Calculated properties

Formula; Case; Functional; Remark; Result
amorphous InGaO_x (In/Ga = 1/2); 24 In atoms, pristine, quenched model 7; r2SCAN meta-GGA; "not checked against measurements; a learned potential made the glass"; "mean initial-state In 1s binding-energy shift (of the 9 bonded to 5 O, relative to the mean of all) 0.17 eV; mean initial-state In 1s binding-energy shift (of the 13 bonded to 6 O, relative to the mean of all) -0.16 eV"
amorphous InGaO_x (In/Ga = 1/1); 36 In atoms, pristine, quenched model 8; r2SCAN meta-GGA; "not checked against measurements; a learned potential made the glass"; "mean initial-state In 1s binding-energy shift (of the 17 bonded to 5 O, relative to the mean of all) 0.08 eV; mean initial-state In 1s binding-energy shift (of the 18 bonded to 6 O, relative to the mean of all) -0.07 eV"